Computed values

monoclinic Fe5Co4Ge (#12) by DFT (r2SCAN) → rigidity modulus 109 GPa, Young's modulus (Y) 273 GPa
tetragonal Ni5BeB2 (#140) by DFT (r2SCAN) → rigidity modulus 82 GPa, Young's modulus (Y) 221 GPa
hexagonal BaTaSe3 (#194) by r2SCAN+rVV10 → rigidity modulus 13 GPa, Young's modulus (Y) 37 GPa
orthorhombic Mo2IrB2 (#58) by DFT (r2SCAN) → rigidity modulus 156 GPa, Young's modulus (Y) 405 GPa
Hf5Cu3 (P4/mmm) by DFT (r2SCAN) → rigidity modulus 55 GPa, Young's modulus (Y) 145 GPa
SrCa2Ag4 (Immm) by DFT (r2SCAN) → rigidity modulus 17 GPa, Young's modulus (Y) 44 GPa
orthorhombic Mg2CdSe3 (#36) by r2SCAN+rVV10 → rigidity modulus 16 GPa, Young's modulus (Y) 43 GPa
Sr2ZnGe2OS6 (P-421m) by r2SCAN+rVV10 → rigidity modulus 26 GPa, Young's modulus (Y) 67 GPa
monoclinic BaAl4O7 (#15) by DFT (r2SCAN) → rigidity modulus 51 GPa, Young's modulus (Y) 131 GPa
LaCF (C2/m) by DFT (r2SCAN) → rigidity modulus 41 GPa, Young's modulus (Y) 108 GPa
CaLaCrVO6 (Pc) by DFT (r2SCAN) → rigidity modulus 98 GPa, Young's modulus (Y) 250 GPa
Li4Mg3Bi (Im-3m) by r2SCAN+rVV10 → rigidity modulus 21 GPa, Young's modulus (Y) 51 GPa